DFT results

* Ag2 Ca1 La1 (Fm-3m): r²SCAN Im ε_inter at ħω = 3 eV 6.2, Im ε_inter at ħω = 5 eV 7.1
* MgPd5Bi (P4/mmm): r²SCAN Im ε_inter at ħω = 3 eV 11, Im ε_inter at ħω = 5 eV 4.9
* Cu2 Ge2 Mg1 Sr1 (P-3m1): r²SCAN Im ε_inter at ħω = 3 eV 15, Im ε_inter at ħω = 5 eV 8.3
* Ba2 Sb1 Sn3 (Fmmm): r²SCAN Im ε_inter at ħω = 3 eV 9.9, Im ε_inter at ħω = 5 eV 6.5
* Ga2 Ni1 Pt1 Sr1 (P4/nmm): r²SCAN Im ε_inter at ħω = 0.5 eV 63, Im ε_inter at ħω = 0.75 eV 48, Im ε_inter at ħω = 1 eV 35, Im ε_inter at ħω = 1.25 eV 27, Im ε_inter at ħω = 1.5 eV 25, Im ε_inter at ħω = 2 eV 14
* Al4 Fe1 Ir2 (R-3m): r²SCAN Im ε_inter at ħω = 0.5 eV 43, Im ε_inter at ħω = 0.75 eV 41, Im ε_inter at ħω = 1 eV 30, Im ε_inter at ħω = 1.25 eV 32, Im ε_inter at ħω = 1.5 eV 29, Im ε_inter at ħω = 2 eV 16
* Cu1 Mg1 Ni1 Y1 (F-43m): r²SCAN Im ε_inter at ħω = 0.5 eV 106, Im ε_inter at ħω = 0.75 eV 26, Im ε_inter at ħω = 1 eV 13, Im ε_inter at ħω = 1.25 eV 12, Im ε_inter at ħω = 1.5 eV 12, Im ε_inter at ħω = 2 eV 12
* Au1 Ge3 Sr2 (Fmmm): r²SCAN Im ε_inter at ħω = 3 eV 12, Im ε_inter at ħω = 5 eV 7.2
* Al1 Rh4 Zn2 Zr1 (P4/mmm): r²SCAN Im ε_inter at ħω = 0.5 eV 26, Im ε_inter at ħω = 0.75 eV 26, Im ε_inter at ħω = 1 eV 24, Im ε_inter at ħω = 1.25 eV 25, Im ε_inter at ħω = 1.5 eV 24, Im ε_inter at ħω = 2 eV 20
* Si1 Ta1 V1 (P-62m): r²SCAN Im ε_inter at ħω = 3 eV 16, Im ε_inter at ħω = 5 eV 9.3
* Fe1 Ru3 V4 (Pmmm): r²SCAN Im ε_inter at ħω = 3 eV 32, Im ε_inter at ħω = 5 eV 12
* Fe2 In1 Sc2 (C2/m): r²SCAN Im ε_inter at ħω = 3 eV 14, Im ε_inter at ħω = 5 eV 7.9